Calculated properties

Task: estimate the DFT-PBE result for ZrWMo2N4 (P2/m) (+1.5% uniaxial strain along [010]).
Answer: electronic DOS in a window of about ±0.2 eV centered on the Fermi energy 0.460 states/eV per atom

Task: estimate the DFT-PBEsol result for Zr5C2N3 (R-3m) ((0001) plane strained biaxially by +3%).
Answer: electronic DOS in a window of about ±0.2 eV centered on the Fermi energy 0.258 states/eV per atom, total energy per atom referenced to zero strain 33.67 meV/atom and average in-plane stress (σxx + σyy)/2 (tensile > 0) 14.20 GPa

Q: What does PW91 give for Pd2GeBi (Cm) (uniaxial strain ε = +1% along [100])?
A: The electronic DOS in a window of about ±0.2 eV centered on the Fermi energy is 0.356 states/eV per atom.

Q: What does WC give for FeCoPtNi intermetallic (Pmmm) ([010], [100] shear strain component = +1.5%)?
A: The electronic DOS in a window of about ±0.2 eV centered on the Fermi energy is 0.709 states/eV per atom, the average electron speed at the Fermi level is 3.592 10⁵ m/s, the spin polarization near EF is -40.08 % and the largest local spin magnetic moment μ_spin is 2.871 μ_B.

Task: estimate the DFT (LDA) result for GaAlCO (P3m1) (uniaxial strain ε = +1.2% along [0001]).
Answer: electronic DOS in a window of about ±0.2 eV centered on the Fermi energy 0.086 states/eV per atom

Q: What does DFT-r2SCAN give for LaAu (Cmcm) (-0.5% biaxial strain in the (001) plane)?
A: The electronic DOS in a window of about ±0.2 eV centered on the Fermi energy is 0.673 states/eV per atom, the average electron speed at the Fermi level is 4.779 10⁵ m/s, the total energy per atom referenced to zero strain is 0.313 meV/atom and the average in-plane stress (σxx + σyy)/2 (tensile > 0) is -0.405 GPa.

Q: What does DFT-PBE give for TiAl intermetallic (R-3m)?
A: The electronic DOS in a window of about ±0.2 eV centered on the Fermi energy is 1.085 states/eV per atom.

Task: estimate the DFT-PBE result for GdPtHgCd intermetallic (F-43m) (uniaxial [111] strain of +2.4%, laterally clamped).
Answer: electronic DOS in a window of about ±0.2 eV centered on the Fermi energy 0.627 states/eV per atom, average electron speed at the Fermi level 6.283 10⁵ m/s, spin polarization near EF -3.90 %, largest local spin magnetic moment μ_spin 6.971 μ_B, total energy per atom referenced to zero strain 3.664 meV/atom and uniaxial stress (+ tensile, − compressive) 2.140 GPa

Task: estimate the DFT-PBE result for yttrium palladium indium germanide (Y2PdInGe4) (P4/mmm).
Answer: electronic DOS in a window of about ±0.2 eV centered on the Fermi energy 0.497 states/eV per atom

Q: What does LDA (VWN) give for YNbSe2Te2 (P-6m2)?
A: The electronic DOS in a window of about ±0.2 eV centered on the Fermi energy is 0.981 states/eV per atom.

Q: What does PW91 give for ordered Hf0.25Zr0.75 (P6_3/mmc)?
A: The electronic DOS in a window of about ±0.2 eV centered on the Fermi energy is 0.926 states/eV per atom.

Task: estimate the DFT-PBE result for iron silicide (FeSi) (P6_3/mmc) (starting prototype: NiAs).
Answer: electronic DOS in a window of about ±0.2 eV centered on the Fermi energy 0.913 states/eV per atom and average electron speed at the Fermi level 3.689 10⁵ m/s

Task: estimate the DFT-PBEsol result for rutile WO2.
Answer: electronic DOS in a window of about ±0.2 eV centered on the Fermi energy 0.270 states/eV per atom

Task: estimate the DFT-PBE result for Cu5Zn intermetallic (P-3m1) ((11-20) plane strained biaxially by -2.4%).
Answer: electronic DOS in a window of about ±0.2 eV centered on the Fermi energy 0.284 states/eV per atom

Q: What does DFT-PBE give for hafnium titanium iridium silicide (HfTiIr2Si4) (Pm) (at 1.5 gigapascals)?
A: The electronic DOS in a window of about ±0.2 eV centered on the Fermi energy is 0.542 states/eV per atom.

Q: What does DFT (LDA) give for iron aluminum boride (Fe3AlB) (Pm-3m)?
A: The electronic DOS in a window of about ±0.2 eV centered on the Fermi energy is 0.734 states/eV per atom, the spin polarization near EF is -72.77 % and the largest local spin magnetic moment μ_spin is 1.510 μ_B.